Simulation summary

Compound & Symmetry & System & Method & Remark & Surface formation energy [J/m^2] & measured \\
\hline
ScAu$_2$Zn(110) & Fm-3m & film thickness 4.6 Å & r²SCAN+D3(BJ)-ATM & - & 1.3 & - \\
TaRhP(001) & Pnma & film thickness 7.1 Å & hybrid DFT (HSE06) & doubtful: it includes the strain energy of another functional's geometry & 2.4 & - \\
Ti$_2$WCo$_3$Ge$_3$(010) & Amm2 & film thickness 15.7 Å & HSEsol & doubtful: it includes the strain energy of another functional's geometry & 2.1 & - \\
BaYCo$_4$P$_4$(101) & P4/mmm & film thickness 7.0 Å & hybrid DFT (HSE06) & doubtful: it includes the strain energy of another functional's geometry & 1.2 & - \\
FeCo$_2$Pt(100) & I-4m2 & film thickness 3.6 Å & BEEF-vdW & doubtful: it includes the strain energy of another functional's geometry & 2.2 & - \\
Sc$_4$FeRh$_3$(100) & I4/mmm & film thickness 11.2 Å & PET-OMat-S (machine-learned potential) & - & 1.6 & - \\
KGaPo$_2$(101) & I4/mcm & film thickness 11.0 Å & WC & doubtful: it includes the strain energy of another functional's geometry & 0.3 & - \\
NaZr$_2$AsTe$_2$(11-20) & R-3m & film thickness 5.9 Å & PET-OMat-S (machine-learned potential) & - & 0.8 & - \\
Ta$_2$W(0001) & P-3m1 & film thickness 8.5 Å & DFT (PBEsol) & - & 3.1 & - \\
RhNiCu2 & I-4m2 & (100) surface, 3.6 Å film & hybrid DFT (HSE06) & doubtful: it includes the strain energy of another functional's geometry & 1.6 & - \\
Ca8Y & I4/mmm & (001) surface, 10.9 Å film & DFT (r2SCAN) & - & 0.5 & - \\
FrGaS$_2$(001) & C2/c & film thickness 8.2 Å & DFT (PBEsol) & - & 0.4 & - \\
Ti(11-20) & R-3m & film thickness 5.8 Å & DFT-LDA & doubtful: it includes the strain energy of another functional's geometry & 2.1 & Ti (phase not stated): mean surface energy 1.69 J/m² (solid-vapor, at the melting point) \\
CaRhSi(101) & P4/nmm & film thickness 14.0 Å & HISS & doubtful: it includes the strain energy of another functional's geometry & 1.2 & - \\
Zr6In2N & Fm-3m & (111) surface, 10.3 Å film & optPBE-vdW & doubtful: it includes the strain energy of another functional's geometry & 1.6 & - \\
La8PtAu2 & C2/m & (110) surface, 15.0 Å film & BLYP & doubtful: it includes the strain energy of another functional's geometry & 0.7 & - \\
Sc$_2$PtSn(110) & P4/mmm & film thickness 6.9 Å & optPBE-vdW & doubtful: it includes the strain energy of another functional's geometry & 1.0 & - \\
In$_2$VO$_5$(001) & Cmcm & film thickness 5.1 Å & r²SCAN+D3(BJ)-ATM & - & 1.4 & - \\
YZn2Ga2 & I4/mmm & (100) surface, 6.1 Å film & vdW-DF3-opt2 & doubtful: it includes the strain energy of another functional's geometry & 1.2 & - \\
NaTl$_2$CrCl$_6$(11-20) & P-3m1 & film thickness 10.3 Å & DFT (PBEsol) & - & 0.1 & - \\
Sc2PdAu & P4/mmm & (110) surface, 7.0 Å film & HISS & doubtful: it includes the strain energy of another functional's geometry & 1.2 & - \\
AgIn$_4$(100) & I4/m & film thickness 6.9 Å & PET-OMAD-S (machine-learned potential) & - & 0.4 & - \\
Si2CGe & C2 & (100) surface, 17.2 Å film & hybrid DFT (HSE06) & doubtful: it includes the strain energy of another functional's geometry & 1.2 & - \\
tetragonal HfO$_2$(101) & - & film thickness 5.8 Å & DFT-LDA & doubtful: it includes the strain energy of another functional's geometry & 1.6 & - \\